According to vdW-DF2, KSbSn (R3m) has a calculated minimum direct band gap of 0.362 eV.

According to GGA-PBEsol, CdLi$_2$SeSiTe$_3$ (Cm) has a Debye temperature from elastic constants of 175.6 K.

At the PET-MAD-S 1.6 (machine-learned potential) level, NbSc$_4$Te$_4$ (C2/m) shows an incompressibility of 53 GPa.

At the PET-MAD-S 1.6+D3(BJ) (machine-learned potential) level, Li7TaO6 (R3) (+1.2% uniaxial strain along [0001]) shows an average volume per atom of 9 A^3/atom.

At the CHGNet 0.3.0 (machine-learned potential) level, Ge$_2$MoSi$_2$Ti (Amm2) (+1% uniaxial strain along [001]) shows an average volume per atom of 15 A^3/atom.

At the r2SCAN+rVV10 level, Pd$_5$Ru (P$\bar{6}$2m) shows a DOS within ~0.2 eV of E$_F$ of 1.809 states/eV per atom.

At the PET-MAD-S 1.6 (machine-learned potential) level, AlBGa$_3$P$_5$ (R3m) shows a lowest q = 0 optical phonon frequency ν$_{opt}$ (minus sign if imaginary) of 64.68 cm^-1.

At the GGA-PBEsol level, BiLu$_2$O$_8$Ta (C2) shows a ΔE$_f$ of -2.7 eV atom⁻¹.

According to r²SCAN, CdCu$_2$SSe$_3$Si (Cm) (+0.8% uniaxial strain along [100]) (remark: without LO-TO splitting) has a highest Γ-point phonon frequency of 458 cm^-1.

According to GGA-PBEsol, NaLi3S2 (P-4m2) has an average volume per atom of 17 A^3/atom.

At the PET-OMat-S (machine-learned potential) level, In$_3$LaY$_2$ (P4/mmm) shows a lowest q = 0 optical phonon frequency ν$_{opt}$ (minus sign if imaginary) of 64.47 cm^-1.

According to rVV10, PbS$_2$Sn (Cm) has a highest zone-center phonon frequency of the computed cell of 232.9 cm^-1.

At the SevenNet-0+D3(BJ) (machine-learned potential) level, GaGeK (P6$_3$/mmc) shows an incompressibility of 27 GPa.

According to r²SCAN, CdHgZn2S4 (I-4) has an average volume per atom of 22 A^3/atom.

At the r²SCAN level, CaGeNi (P4/nmm) shows a lowest q = 0 optical phonon frequency ν$_{opt}$ (minus sign if imaginary) of 74.96 cm^-1.

According to LDA, GaLaNi$_4$ (Cmmm) has a ΔE$_f$ of -0.5 eV atom⁻¹.

According to r²SCAN, Tl2H2I3Br (Fmm2) (remark: without LO-TO splitting) has a highest Γ-point phonon frequency of 1251 cm^-1.

At the LDA level, Br$_5$ClKV (Imm2) shows an average volume per atom of 28 A^3/atom.

At the r2SCAN+SOC level, BiO$_4$Rb$_2$Sb (C2) (-3% uniaxial strain along [100]) shows a total energy per atom referenced to zero strain of 2.067 meV/atom and a stress along the uniaxial loading direction (positive for tension) of -1.037 GPa.

At the GGA-PBEsol level, Li2RhO2F (P-3m1) shows an incompressibility of 104 GPa.

According to PET-OMAD-S (machine-learned potential), Al$_7$P$_4$Sb$_3$ (R3m) has a ΔE$_f$ of -0.3 eV atom⁻¹.

At the r2SCAN+D3(BJ)-ATM level, CGeLaPd (P4/nmm) shows a ΔE$_f$ of -0.5 eV atom⁻¹.

At the SCAN level, CGe$_3$Si$_2$Sn$_2$ (Amm2) (-3% uniaxial strain along [001]) (remark: doubtful: the k-mesh, or the interpolation on it, may be too coarse) shows a DOS within ~0.2 eV of E$_F$ of 0.125 states/eV per atom.

According to LDA, Ta$_3$W (Pm$\bar{3}$n) has a DOS within ~0.2 eV of E$_F$ of 1.179 states/eV per atom.